Calculated properties

| Formula | Symmetry | System | Theory | Remark | Result |
|---|---|---|---|---|---|
| clean (110) GaP | - | reaction Zn(CH3)2(g) → ZnCH3* + CH3* (dissociative adsorption; ZnCH3 goes to the P atom and CH3 to the Ga atom) at two bonded surface atoms (bare Ga and bare P), 1.25 nm² supercell | RPBE//r2SCAN+rVV10 | not checked against measurements | reaction energy referenced to the separated reactants, for the most favorable site found -0.51 eV |
| V_Ge near the pseudomorphic Ge/Si(001) interface | - | 8.0 Å deep on the Ge side of interface 1, 4 Ge bonds at the site | TASK | one site in one model; the same calculation in HSE06 missed its lab check | effective U for charge state -1 0.26 eV |
| clean rutile GeO2(110) slab | - | ordered monolayer of the alcohol C12H26O (R-OH → RO* + H*, R = dodecyl, H* on a surface anion), 4.2 × 10¹⁴ molecules/cm², 3 per cell | rev-vdW-DF2 | not checked against measurements; sensitive to the slab's thickness; protons moved, so the layer isn't quite the equation's product | SAM formation energy per molecule vs the unfunctionalized surface and gas-phase precursor (negative if exothermic) -2.21 eV; grafting energy per unit area from the vapour onto the ungrafted surface (negative = favourable) -9.3 eV/nm² |
| CO2 adsorbed on an amorphous HfO2 surface carrying 6.7 F per nm² | - | molecular adsorption, coverage 0.84 nm⁻² | rev-vdW-DF2//r2SCAN+rVV10 | not checked against measurements; one small patch, and a learned potential made the glass; the surface is metastable, as it has a lower form; a bond of the surface opens | adsorbate binding energy Eb (more negative = stronger binding) -0.46 eV |
| first transition state in the aqueous oxidation of the Si-Si bond of Si(SiH3)3-SiH3 (a cluster model of silicon) by peracetic acid with HF | - | 3 further explicit waters, etchant at 1 mol/L, its parts already together, multistep oxidation; at this point: Si-O forms and H transfer | ωB97M-V/SMD//B3LYP-D4 | - | Si-Si Wiberg bond order (bond to the leaving group) 0.76; IAO-derived charge of the silicon center -0.27 e; charge of the departing Si atom in the intrinsic atomic orbital basis 0.67 e |
| hydroxylated ZrO2 (monoclinic) (001), 7.5 bridging OH/nm^2 | - | reaction O-H* + Ta(NMe2)5 → O-Ta(NMe2)4* + HNMe2 (first ligand exchange), 1.07 nm² surface cell | HSE06-D3(BJ)//r2SCAN+rVV10 | r2SCAN+rVV10 missed its lab check on barriers; crowded by its periodic images | transition-state energy relative to the adsorbed state 0.23 eV; transition state energy with respect to the isolated reactants -1.16 eV; Ea,rev (from adsorbed products) 0.68 eV |
| α-gallium mononitride | - | nearest-neighbor In(Ga)–Mg(Ga) pair, charge -1, Cs symmetry, local vibrational mode: the 2nd highest of 3, in a phonon gap | HSE06 at r2SCAN's lattice | its lab check passed, but had no case like this | ω_harm 370 cm⁻¹ |
| reaction Si2Cl6* → 2 SiCl3* on Si-terminated CoSi2(111) precovered with 2.7 Me-amd per nm² | - | 1.49 nm² cell, Me-amd: N,N'-dimethylacetamidinate | harmonic transition-state theory on RPBE//rev-vdW-DF2 | the layer has a lower arrangement that the search missed; the barrier may be too low, as DFT didn't follow the whole path; may be too fast, as any rise to the separated fragments isn't counted | base-10 logarithm of the reaction probability per incident gas molecule at 300 °C, if not blocked by the layer -17.5 |
| amorphous indium zinc oxide with an atomic In:Zn ratio of 2:1 | - | Zn atom (bonded to 4 O; 3.60 Å from the defect) at an O vacancy with one H 3.7 Å away (charge -1; as H on metal; the missing O was bonded to 1 In and 2 Zn; the metals nearest to the vacant site are Zn at 1.7 Å, In at 1.8 Å, Zn at 1.8 Å, Zn at 3.0 Å and In at 3.4 Å) | r2SCAN | such values missed their lab check; a learned potential made the glass; it may ionize in a larger cell; metals trap two of the electrons, and in HSE06 such forms are almost never as stable as charge +1 | C_Q(⁶⁷Zn) -28.8 MHz; quadrupolar asymmetry parameter ηQ 0.13 |
| amorphous indium zinc oxide with an atomic In:Zn ratio of 1:5 | - | O atom (bonded to 4 Zn; 2.91 Å from the defect) at an O vacancy holding two H (charge +2; as one H on metal and a hydroxyl; the missing O was bonded to 2 In and 2 Zn; nearest metals Zn at 1.8 Å, In at 2.4 Å, In at 2.4 Å, Zn at 2.8 Å and Zn at 3.6 Å) | r2SCAN | not checked against measurements; a learned potential made the glass; without the cell's charged background, about 0.2 eV higher per unit of positive charge; with the core hole its sign may differ | initial-state O 1s core-level binding energy shift relative to the O average in the defect-free film 0.02 eV; change in the atom's initial-state O 1s binding energy on introducing the defect 0.00 eV |
| Hf-site In near the a-HfO2/a-In3GaZn2O8 interface | - | within a-HfO2, 0.7 Å beyond interface 2, first shell of 8 O | HSE06 | one site in one model; a metastable level; the glass itself may hold the carrier; this method missed its lab check; includes rebonding | vertical transition level relative to the a-In3GaZn2O8 valence band maximum, q = 0 → -1 2.71 eV; structural relaxation energy after vertical charging, q = 0 to q = -1 1.75 eV; vertical transition level relative to the a-In3GaZn2O8 valence band maximum, q = -1 → 0 0.21 eV; structural relaxation energy after vertical charging, q = -1 to q = 0 0.75 eV; mass-weighted displacement ΔQ between charge states 0 and -1 6.1 amu^½ Å |
| the reaction CH3CH2I* → CH3CHI* + H* on Ru(0001) precovered with 1.3 dmbd per nm² | - | 1.59 nm² cell, dmbd: 2,3-dimethylbutadiene | harmonic transition-state theory on r2SCAN+rVV10//rev-vdW-DF2 | the same calculation in rev-vdW-DF2 missed its lab check on clean surfaces' barriers; only an estimate, as no saddle converged; further bonds break past the saddle | log₁₀ of the forward rate constant kf (s⁻¹) at 200 °C -0.9; log₁₀ of the forward rate constant kf (s⁻¹) at 300 °C 1.6; log₁₀ of the forward rate constant kf (s⁻¹) at 400 °C 3.3 |
| first intermediate in the cleavage of the Si–O bond of the SiO2 cluster model SiF3-OSi(OH)3 by H3PO4 in aqueous solution | - | 2 further explicit waters, etchant at 1 mol/L, associative path; at this point: adduct | B3LYP-D4/C-PCM | - | Si–O distance to the leaving group 1.640 Å |
| hydroxylated α-Al2O3(1-102) surface with 4.1 terminal and 4.1 bridging OH groups per nm² | - | band of the symmetric C-H stretch of CH3 bonded to Si (3 modes per cell) at the reacting site after the step O-H* + SiMe3(NMe2) → O-SiMe3* + HNMe2, cell area 1.2 nm² | PBEsol | not checked against measurements; the product may have lower forms; rough, from few k-points | in-plane infrared intensity Ix + Iy per cell 33 km/mol |
| O vacancy near the HfO2/SiO2/Si0.75Ge0.25(001) interface (Si0.75Ge0.25 strained to Si) | - | 2.6 Å into the amorphous SiO2 from interface 1, the upper (001) face of Si0.75Ge0.25 against SiO2, total charge 0, reaction: among the atoms of Si-Si + HF, a step that breaks F-H and forms Hf-O, O-Hf, Si-H and Si-F | r2SCAN+rVV10 | one path at one site in one model; a more direct path may be much lower; the reactants have a lower arrangement; not checked against measurements | Ea (forward) 0.72 eV |
| HF-induced Si–Si bond scission in the silicon model cluster SiH(SiH3)2–SiH3 in the aqueous phase | - | explicit solvation by 6 further H2O, 1 mol dm⁻³ etchant, associative mechanism as an alternative to the lowest route found | ωB97M-V/C-PCM//B3LYP-D4 | this method missed its lab check | Gibbs energy of activation at 25 °C taken as the largest increase from the reactants or any preceding minimum 129.0 kJ/mol |
| HfS2 (P-3m1) with P on 5.56% of the S sites (1.7×10²¹ cm⁻³) | - | layered bulk, neutral dopants in a periodic supercell, undoped r2SCAN+rVV10 lattice parameters, without SOC | HSE06 on r2SCAN+rVV10 geometries | not checked against measurements; the valence band edge is ill-defined | calculated band centre of the minority-spin P p impurity band in the band gap above the VBM 0.69 eV; calculated lower edge of the minority-spin P p in-gap level relative to the valence band maximum 0.52 eV; calculated E_top of the minority-spin P p gap level − E_VBM 0.75 eV; occupation of the minority-spin P p level in the band gap 0.0 %; P site projection of the spin-minority P p-derived gap state 34 % |
| Ta4N5 | I4/m | Os(Ta) | optB86b-vdW on r2SCAN geometries | not checked against measurements | solution energy of Os relative to bulk Os and bulk Ta 4.68 eV |
| aqueous cleavage of the Si-H bond of Si(OSiH3)2(SiH3)-H (a cluster model of silicon's native oxide) by HF with H3O⁺ | - | 3 extra explicit H2O, [preassociated etchant] = 1 M, associative mechanism | LC-ωPBE-D3(BJ)/SMD//B3LYP-D4 | this method missed its lab check | Gibbs energy of activation at 25 °C taken as the largest increase from the reactants or any preceding minimum 90.7 kJ/mol; log10(k_Eyring/s⁻¹) per bond at 25 °C with 1 mol/L pre-associated etchant -3.1 |
| beta-gallia | C2/m | nearest-neighbor Sn(Ga)–Zn(Ga) pair, charge +1, spin 1/2, on the Ga site with 4 O at a mean 1.84 Å and the Ga site with 6 O at a mean 2.00 Å, about Cs symmetry, nucleus: Ga with 6 O at 1.88 to 2.10 Å, 4.36 Å from the atom with the most spin, mean of 2 alike | DD-PBE0 on HSE06 geometries | the isotropic part lacks core polarization | ⁶⁹Ga isotropic hyperfine coupling -3.37 MHz; Ga-69 dipolar hyperfine constant A_dip (A∥ = A_iso + 2A_dip) 0.26 MHz |
| the gas-phase insertion WF6 + SiHCl → W(SiHClF)F5 | - | - | PW6B95-D3(BJ)//ωB97X-D3(BJ) | the same calculation in ωB97M-V missed its lab check on activation energies | activation enthalpy at 298 K relative to the separated reactants on the singlet surface 17.2 kJ/mol |
| an extra N atom in amorphous Mo2C | - | mean over cells, no tunneling | RPBE + harmonic transition-state theory on rescaled r2SCAN geometries and vibrations | not checked against measurements; a saddle's energy may be too low, if the glass itself settled; a most stable site has a host atom moved to another place, and a lower one may have been missed; a cell of the glass isn't fully settled; the settled glass's own saddles weren't calculated, which makes the barrier unsure; mostly host atoms move at a saddle, so the prefactor is poor; for H in metallic glasses such barriers are mostly above the measured ones; a learned potential made the glass; may be off by several orders of magnitude | decimal logarithm of diffusivity D in m²·s⁻¹ at T = 25 °C -44.8; decimal logarithm of diffusivity D in m²·s⁻¹ at T = 100 °C -37.1; decimal logarithm of diffusivity D in m²·s⁻¹ at T = 400 °C -23.5 |
| α-cristobalite SiO2(101) with 4.9 single silanols per nm² | - | reaction O-SiH(NMe2)2* + glycol → O-SiH(NMe2)(OCH2CH2OH)* + HNMe2 (co-reactant's ligand exchange; following O-H* + SiH(NMe2)3 → O-SiH(NMe2)2* + HNMe2; the grafted Si is bonded to one O of the surface), 1.63 nm² cell | r2SCAN+rVV10 | - | ΔZPE‡ relative to the adsorbed pre-reaction complex -0.01 eV; change in zero-point energy from the separated reactants to the transition state -0.02 eV; ZPE correction to the pre-reaction adsorption energy -0.01 eV; zero-point contribution to the reaction energy, with reactants and products each at infinite separation 0.02 eV |
| bare Rh(111) | - | Cl atom (in Cl3Si; bonded to Si) of the adsorbed product of the step SiCl4 → SiCl3* + Cl*, coverage 1.01 per nm² | r2SCAN+rVV10 | the product may have lower forms | internuclear distance of the chlorine-silicon bond 2.05 Å; vertical position with respect to the top non-H surface atom prior to adsorption 3.8 Å |